compound, symmetry, method, calculated maximum bandgap in the neighbourhood of the Fermi energy [eV], calculated energy gap between occupied and unoccupied states [eV]
orthorhombic Be₃O₄Zn, Amm2, GGA-PBE, 3.537, 3.537